compound & space group & case & functional & result \\
\hline
anti-CdCl2-type cesium oxide & - & +1.5% biaxial strain in the (0001) plane & DFT (LDA) & mean high-frequency relative permittivity 4.694; n$_{∞}$ (orientational average) 2.166; lowest zone-center optical phonon frequency (negative if imaginary) 54.25 1/cm \\
C$_{10}$H$_{4}$F$_{2}$O$_{2}$S & Pnma, orthorhombic & at 3 GPa & HSE06+D3 & theoretical band gap E$_{g}$ 4.05 eV \\
BiSnPd$_{2}$In & C2/m, monoclinic & - & MACE-MPA-0 (machine-learned potential) & lowest zone-center optical phonon frequency (negative if imaginary) 38.44 1/cm \\
Ni$_{3}$Fe$_{4}$Pt & C2, monoclinic & +1.5% uniaxial strain along [100] & DFT-HSE06 & electronic density of states near the Fermi level (within about 0.2 eV) 0.299 states/eV per atom; spin polarisation of the electronic states near the Fermi level -35.03 %; largest single-site spin moment (m$_{max}$) 3.313 Bohr magnetons \\